Simulation summary

(0001)-oriented wurtzite-phase ZnO, surface-hydroxylated to 5.6 bridging OH groups/nm², surface Zn atom (bonded to 3 O, and to S of the adsorbate; 1.2 Å below the adsorbate-free surface's top heavy atom) beside the adsorbed product of the step OH* + H2S → SH* + H2O, adsorbed at an areal density of 0.92/nm² / PBEsol ΔSCF on r2SCAN+rVV10 geometries (remark: its lab check passed, but had no case like this; the slab has an unscreened polarization field; the slab's own field lowers the top's lines by roughly 0.2 eV against the substrate's; its calibration, in a metal, may not carry over; the product may have lower forms) / Zn 2p3/2 binding energy (referenced to the vacuum level of the adsorbate-free surface, calibrated to one measured line) 1023.95 eV